Simulation summary

Q: What does MACE-MPA-0 (machine-learned potential) give for ordered Ba0.5Sr0.5IrO3 (P3m1) (remark: doubtful: the cell and its end members may not have kept one structure)?
A: The E_mix (ref. BaIrO3 and SrIrO3, both P63mc) is 5.360 meV per atom.